Calculated properties

clean Ru(0001), HfI4 adsorbed on a full inhibitor layer of butanal (bound by butanal → C4H7O* + ½ H2; 3.8 per nm²), less one molecule per cell,, simulation cell cross-section 1.57 nm² by transition-state theory on r²SCAN+rVV10 (remark: not checked against measurements; with estimated vibrations) -> Ea(molecular desorption, 250 °C) in the Arrhenius rate law 2.51 eV, log10 of the attempt frequency for molecular desorption in s⁻¹ at 250 °C 18.5, log10[k_des,mol (s⁻¹)] at 150 °C -11.4, log10[k_des,mol (s⁻¹)] at 250 °C -5.6, log10[k_des,mol (s⁻¹)] at 350 °C -1.8
bare W(110), CF3C2H4SH adsorbed, 1.13 nm² cell by transition-state theory on optB88-vdW//r²SCAN+rVV10 (remark: not checked against measurements) -> Ea(molecular desorption, 250 °C) in the Arrhenius rate law 1.58 eV, log10[k_des,mol (s⁻¹)] at 150 °C -0.2, log10[k_des,mol (s⁻¹)] at 250 °C 3.5, log10[k_des,mol (s⁻¹)] at 350 °C 5.9, log10[k_des,mol (s⁻¹)] at 450 °C 7.6
amorphous SiO₂ with 4.1 OH per 100 Å² of surface, 1-hexene adsorbed, simulation cell cross-section 1.45 nm² by transition-state theory on rev-vdW-DF2//r²SCAN+rVV10 (remark: not checked against measurements; one patch of a glass that a learned potential made; the slab has a lower form) -> Ea(molecular desorption, 250 °C) in the Arrhenius rate law 0.56 eV, log10[k_des,mol (s⁻¹)] at 150 °C 10.7, log10[k_des,mol (s⁻¹)] at 250 °C 12.0, log10[k_des,mol (s⁻¹)] at 350 °C 12.8
amorphous Si₃N₄ with 4.3×10¹⁴ cm⁻² NH₂ and 4.3×10¹⁴ cm⁻² NH, SiH2I2 adsorbed, simulation cell cross-section 1.16 nm² by transition-state theory on optB88-vdW//r²SCAN+rVV10 (remark: not checked against measurements; one patch of a glass that a learned potential made; the adsorbed molecule has a nearly broken bond; the slab has a lower form) -> Ea(molecular desorption, 250 °C) in the Arrhenius rate law 0.91 eV, log10[k_des,mol (s⁻¹)] at 150 °C 6.8, log10[k_des,mol (s⁻¹)] at 250 °C 8.9, log10[k_des,mol (s⁻¹)] at 350 °C 10.3, log10[k_des,mol (s⁻¹)] at 450 °C 11.3
bare TiN(100) slab, MoO2Cl2 adsorbed on a full inhibitor layer of 1,2,4-triazole (bound by triazole → C2H2N3* + ½ H2; 5.6 per nm²), simulation cell cross-section 1.78 nm² by transition-state theory on r²SCAN+rVV10 (remark: not checked against measurements; with estimated vibrations) -> Ea(molecular desorption, 400 °C) in the Arrhenius rate law 0.91 eV, log10 of the attempt frequency for molecular desorption in s⁻¹ at 400 °C 19.1, log10[k_des,mol (s⁻¹)] at 250 °C 10.3, log10[k_des,mol (s⁻¹)] at 400 °C 12.3
amorphous HfO₂ with 6.7 OH per 100 Å² of surface, MoCl5 adsorbed on a full inhibitor layer of aniline (bound by aniline + OH* → C6H6N* + H2O; 4.2 per nm²), less one molecule per cell,, simulation cell cross-section 1.19 nm² by transition-state theory on HSE06-D3(BJ)//r²SCAN+rVV10 (remark: not checked against measurements; one patch of a glass that a learned potential made; with estimated vibrations) -> Ea(molecular desorption, 400 °C) in the Arrhenius rate law 1.95 eV, log10[k_des,mol (s⁻¹)] at 250 °C 0.6, log10[k_des,mol (s⁻¹)] at 400 °C 4.8, log10[k_des,mol (s⁻¹)] at 550 °C 7.4
clean Mo(110), MoCl5 adsorbed on a full inhibitor layer of trimethoxy(propyl)silane (bound by Si(nPr)(OMe)3 → SiC5H13O2* + CH2O* + ½ H2; 2.0 per nm²), less one molecule per cell,, simulation cell cross-section 1.54 nm² by transition-state theory on optB88-vdW//r²SCAN+rVV10 (remark: not checked against measurements; its electronic state is in doubt; with estimated vibrations) -> Ea(molecular desorption, 400 °C) in the Arrhenius rate law 6.56 eV, log10[k_des,mol (s⁻¹)] at 250 °C -45.2, log10[k_des,mol (s⁻¹)] at 400 °C -31.1, log10[k_des,mol (s⁻¹)] at 550 °C -22.1
amorphous Al₂O₃ with 7.2 OH per 100 Å² of surface, bis(tert-butylimido)bis(dimethylamido)molybdenum adsorbed on a full inhibitor layer of aniline (bound by aniline + OH* → C6H6N* + H2O; 4.5 per nm²), less one molecule per cell,, simulation cell cross-section 1.11 nm² by transition-state theory on ωB97M-V//r²SCAN+rVV10 (remark: not checked against measurements; crowded by its periodic images; one patch of a glass that a learned potential made; the slab has a lower form; with estimated vibrations) -> Ea(molecular desorption, 250 °C) in the Arrhenius rate law 0.86 eV, log10[k_des,mol (s⁻¹)] at 150 °C 9.4, log10[k_des,mol (s⁻¹)] at 250 °C 11.4, log10[k_des,mol (s⁻¹)] at 350 °C 12.7
amorphous TiO₂ with 4.1 OH per 100 Å² of surface, MoCl5 adsorbed on a full inhibitor layer of ethanol (bound by EtOH + OH* → C2H5O* + H2O; 4.1 per nm²), less one molecule per cell,, simulation cell cross-section 1.46 nm² by transition-state theory on HSE06-D3(BJ)//r²SCAN+rVV10 (remark: not checked against measurements; one patch of a glass that a learned potential made; with estimated vibrations) -> Ea(molecular desorption, 400 °C) in the Arrhenius rate law 1.48 eV, log10[k_des,mol (s⁻¹)] at 250 °C 4.3, log10[k_des,mol (s⁻¹)] at 400 °C 7.5, log10[k_des,mol (s⁻¹)] at 550 °C 9.5